Calculated properties

formula & space group & case & theory & remark & result \\
\hline
Nb$_{14}$VPt & P4/mmm, No. 123 & neutral Nb vacancy (site 4 of 5), simulation box of 32 atoms & HSE06 & - & density of states within about 0.4 eV of the Fermi energy 0.824 states/eV per atom \\
SnGe$_2$SiTe$_8$ & P$\bar{4}$, No. 81 & - & MACE-MPA-0+D3(BJ) (machine-learned potential) & - & E$_{form}$ 0.01 eV per atom \\
Mg$_3$Ir$_2$RhSn$_3$ & P$\bar{6}$2m, No. 189 & - & optB88-vdW & - & density of states within about 0.4 eV of the Fermi energy 0.436 states/eV per atom \\
NbPt$_6$Sn & P4/mmm, No. 123 & neutral Pt vacancy (next to 4 Nb and 8 Pt), 32-atom supercell, elemental reference states & r2SCAN & - & defect formation enthalpy ΔH$_f$ 1.40 eV \\
Sr3RuC4 & C2/m & (010) surface, 5.6 Å film & HSE06 & - & density of states within about 0.2 eV of the Fermi energy 0.309 states/eV per atom \\
Ag$_4$Zn$_3$ (100) surface & I4/mmm, No. 139 & 6.1 Å thick film & HSE06 & doubtful: the cells may differ in a second way, such as a distortion that only some of them made, so their differences needn't come from the stated change & density of states within about 0.2 eV of the Fermi energy 0.305 states/eV per atom \\
Ca$_2$ScCu$_9$ (100) surface & C2/m, No. 12 & 8.2 Å thick film & vdW-DF2 & - & work function φ 3.58 eV \\
Ag$_3$BrI$_2$ (010) surface & Imm2, No. 44 & 13.5 Å thick film & r2SCAN & - & E$_{vac}$ − E$_{VBM}$ 6.17 eV \\
Mo$_{20}$B$_{11}$C & C222, No. 21 & - & OFR2 & - & density of states within about 0.4 eV of the Fermi energy 0.533 states/eV per atom \\
TaCrGe & P-62m & - & MACE-MPA-0 (machine-learned potential) & without LO-TO splitting & maximum zone-center phonon frequency (no LO-TO splitting) 287 cm^-1 \\
Ag$_3$In$_4$Sn & P3m1, No. 156 & neutral N at an interstitial site, 32-atom supercell, elemental reference states & r²SCAN+SOC & doubtful: it includes the strain energy of another functional's geometry & defect formation enthalpy ΔH$_f$ 1.48 eV \\
Nb$_7$WCo$_{16}$ & P$\bar{4}$3m, No. 215 & - & PBEsol & - & density of states within about 0.4 eV of the Fermi energy 1.531 states/eV per atom; highest Γ-point phonon frequency of the simulation cell 374.2 cm^-1 \\
K$_6$ZnCdH$_{10}$ & I$\bar{4}$2m, No. 121 & - & WC & doubtful: it includes the strain energy of another functional's geometry & E$_{form}$ -0.22 eV per atom \\
Rb$_2$AgCrCl$_6$ & R$\bar{3}$, No. 148 & - & PBEsol & - & highest spin moment of any atom 2.768 Bohr magnetons \\
Cu$_2$HfS$_3$ (010) surface & P2$_1$/m, No. 11 & 7.3 Å thick film & HSE06 & - & E$_{vac}$ − E$_{VBM}$ 5.88 eV \\
Sc6Sb5Se & C2/m & (010) surface, 18.3 Å film & PBEsol & - & surface energy σ 1.16 J m⁻² \\